Computed values

crystal, system, functional, remark, result
bare Ru(0001) surface, "reaction [C2H3O2]* + Hf(MeCp)2Me(OMe) → Me* + [C2H3O2]Hf(MeCp)2(OMe)* (Hf(MeCp)2Me(OMe) = methoxo(methyl)bis(methylcyclopentadienyl)hafnium) at a full inhibitor layer of acetic acid (bound by AcOH → C2H3O2* + ½ H2; 7.6 per nm²), less one molecule per cell,, lateral cell area 1.57 nm², under 10 Pa of gas", transition-state theory on rev-vdW-DF2//r2SCAN+rVV10, not checked against measurements; a higher saddle may lie on the way; an unconfirmed saddle; with estimated vibrations, "log10 of the net rate per site in s⁻¹, ignoring competing reactions (150 °C) -28.3; log10 of the net rate per site in s⁻¹, ignoring competing reactions (250 °C) -23.7; log10 of the net rate per site in s⁻¹, ignoring competing reactions (350 °C) -20.6"
bare TiN(100), "reaction [C5H4N]* + MoF6 → F* + [C5H4N]MoF5* at a full inhibitor layer of pyridine (bound by pyridine → C5H4N* + ½ H2; 4.5 per nm²), 1.78 nm² cell, gas at 10 Pa", transition-state theory on rev-vdW-DF2//r2SCAN+rVV10, "not checked against measurements; each molecule is taken to wait as the bound ion; from a constrained structure, not a true saddle; in the adsorbed product the ligand only bridges to the surface; its electronic state is in doubt; the adsorbed precursor is ionized, so this holds only at about one per cell; the product can fall back, so it assumes a further step that takes 1 s; the top may be a constrained point on the way into the layer; with estimated vibrations", "log10 of the net rate per site in s⁻¹, ignoring competing reactions (250 °C) -15.1; log10 of the net rate per site in s⁻¹, ignoring competing reactions (400 °C) -10.0; log10 of the net rate per site in s⁻¹, ignoring competing reactions (550 °C) -9.0"
bare Cu(111), "reaction Hf(NMe2)4 → C8H23HfN4* + H* (by C-H scission; Hf(NMe2)4 = tetrakis(dimethylamido)hafnium) at a full inhibitor layer of 2,2,6,6-tetramethyl-3,5-heptanedione (enol) (bound by Hthd → C11H19O2* + ½ H2; 1.3 per nm²), less one molecule per cell,, 1.48 nm² cell, gas at 10 Pa", transition-state theory on optB88-vdW//r2SCAN+rVV10, not checked against measurements; assumes that the H is carried off; with estimated vibrations, "log10 of the net rate per site in s⁻¹, ignoring competing reactions (150 °C) 1.6; log10 of the net rate per site in s⁻¹, ignoring competing reactions (250 °C) 1.6; log10 of the net rate per site in s⁻¹, ignoring competing reactions (350 °C) 0.5"
"methylated a-SiO2 slab modeling SiOCH, bearing 2.8 Si-CH3 groups and 1.4 OH groups per nm²", "reaction C-H* + RuO4 → C-(RuO4·H)* at a full inhibitor layer of methanesulfonic acid (bound by MeSO3H + OH* → CH3SO3* + H2O; 0.7 per nm²), lateral cell area 1.45 nm², under 10 Pa of gas", transition-state theory on ωB97M-V//r2SCAN+rVV10, "not checked against measurements; one patch of a glass that a learned potential made; the product can fall back, so it assumes a further step that takes 1 s; the slab may have a lower form; with estimated vibrations", "log10 of the net rate per site in s⁻¹, ignoring competing reactions (150 °C) -9.4; log10 of the net rate per site in s⁻¹, ignoring competing reactions (250 °C) -7.5; log10 of the net rate per site in s⁻¹, ignoring competing reactions (350 °C) -6.3"